Calculated properties

Formula, Case, Theory, Remark, Result
corundum (alumina), "Ta interstitial defect, charge +2, spin 1/2, about Ci symmetry, nucleus: Al with 6 O at 1.80 to 2.01 Å, 2.9 Å from the atom with the most spin, mean of 2 alike", PBEsol on HSE06 geometries, "this charge is never the stable one; the sign means little, as η is near 1", ²⁷Al quadrupolar coupling constant -3.20 MHz
AlN (aluminum nitride), "substitutional Tc impurity at the Al site, charge -2, spin 2, about Cs symmetry, nucleus: Al with 4 N at 1.82 to 1.91 Å, 3.01 Å from the atom with the most spin, mean of 2 alike", PBEsol on HSE06 geometries, -, ²⁷Al quadrupolar coupling constant -5.44 MHz; net unpaired spin inside the atomic Voronoi polyhedron 0.030 electrons